First-principles data

NiGaSn (space group F-43m)
functional: DFT-r2SCAN
calculated density: 7.93 g/cm3
energy relative to competing phases: 43 meV per atom
N(E_F): 0.31 per eV per atom

KLiSi2O5 (space group P21)
functional: DFT-r2SCAN
calculated density: 2.57 g/cm3
energy relative to competing phases: -15 meV per atom
cohesive energy: 5.69 eV/atom

SrGeTeO6 (space group P312)
functional: DFT-r2SCAN
calculated density: 5.24 g/cm3
energy relative to competing phases: -58 meV per atom
cohesive energy: 4.75 eV/atom

AuCrSe2 (space group R3m)
functional: DFT-r2SCAN
calculated density: 8.06 g/cm3
energy relative to competing phases: 125 meV per atom
cohesive energy: 3.43 eV/atom

ScPt2Si (space group Pnma)
functional: DFT-r2SCAN
calculated density: 12.00 g/cm3
energy relative to competing phases: 15 meV per atom
cohesive energy: 6.21 eV/atom
N(E_F): 0.34 per eV per atom

antiperovskite Fe3RhN
functional: DFT-r2SCAN
calculated density: 8.36 g/cm3
energy relative to competing phases: 42 meV per atom
cohesive energy: 4.98 eV/atom
N(E_F): 0.61 per eV per atom

Fe5Ga3Ge2 (space group C2/m)
functional: DFT-r2SCAN
calculated density: 8.07 g/cm3
energy relative to competing phases: 197 meV per atom
cohesive energy: 3.86 eV/atom
N(E_F): 0.55 per eV per atom

Ta8Mo (space group I4/mmm)
functional: DFT-r2SCAN
calculated density: 16.09 g/cm3
energy relative to competing phases: 17 meV per atom
cohesive energy: 7.69 eV/atom
N(E_F): 1.11 per eV per atom

SrIn2P2 (space group P63/mmc)
functional: r2SCAN+rVV10
calculated density: 4.83 g/cm3
energy relative to competing phases: -72 meV per atom
cohesive energy: 3.65 eV/atom

Ce3SbSe2 (space group P-3m1)
functional: DFT-r2SCAN
calculated density: 6.52 g/cm3
energy relative to competing phases: 0 meV per atom
cohesive energy: 5.15 eV/atom

MgHgCd2S4 (space group I-42m)
functional: r2SCAN+rVV10
calculated density: 4.90 g/cm3
energy relative to competing phases: 29 meV per atom
cohesive energy: 3.04 eV/atom

FeSiB (space group Cmcm), spin-restricted
functional: DFT-r2SCAN
calculated density: 5.66 g/cm3
cohesive energy: 5.03 eV/atom
N(E_F): 0.551 per eV per atom

Mg2Pd (space group Fd-3m)
functional: revTPSS
calculated density: 4.76 g/cm3
N(E_F): 0.41 per eV per atom

LaSc2O4 (space group Cmcm)
functional: DFT-r2SCAN
calculated density: 5.46 g/cm3
energy relative to competing phases: 71 meV per atom
cohesive energy: 6.92 eV/atom
N(E_F): 0.20 per eV per atom

Zr2AsTe2 (space group R-3m)
functional: r2SCAN+D4
calculated density: 6.42 g/cm3
energy relative to competing phases: -16 meV per atom
N(E_F): 0.34 per eV per atom

Nd5CoTe2 (space group I4/mcm)
functional: DFT-r2SCAN
calculated density: 7.28 g/cm3
energy relative to competing phases: 89 meV per atom
N(E_F): 0.79 per eV per atom

cubic SnTe
functional: r2SCAN+rVV10
calculated density: 6.46 g/cm3
energy relative to competing phases: -39 meV per atom
cohesive energy: 3.27 eV/atom
N(E_F): 0.00 per eV per atom
lab value: density 6.478 g/cm³, cohesive energy 568 kJ/mol, or 2.94 eV per atom (heats of formation)

ZrNb3N4 (space group Pm-3m)
functional: DFT-r2SCAN
calculated density: 8.00 g/cm3
energy relative to competing phases: 185 meV per atom
cohesive energy: 6.82 eV/atom
N(E_F): 0.45 per eV per atom

NO3Cl (space group P212121)
functional: r2SCAN+D4
calculated density: 2.09 g/cm3
energy relative to competing phases: 53 meV per atom

MnSb4O12 (space group P1)
functional: r2SCAN+U
calculated density: 6.07 g/cm3
energy relative to competing phases: 50 meV per atom

Sr4Fe4O11 (space group Cmmm)
functional: DFT-r2SCAN
calculated density: 5.44 g/cm3
energy relative to competing phases: -15 meV per atom
cohesive energy: 5.35 eV/atom

Ca4Ta2O9 (space group P-3c1)
functional: DFT-r2SCAN
calculated density: 5.48 g/cm3
energy relative to competing phases: 16 meV per atom
cohesive energy: 6.65 eV/atom

RaHo2PdO5 (space group P4/mbm)
functional: DFT-r2SCAN
calculated density: 9.80 g/cm3
energy relative to competing phases: 11 meV per atom

SrAg2Bi2 (space group P4/nmm)
functional: DFT-r2SCAN
calculated density: 8.43 g/cm3
energy relative to competing phases: 55 meV per atom
cohesive energy: 2.80 eV/atom
N(E_F): 0.27 per eV per atom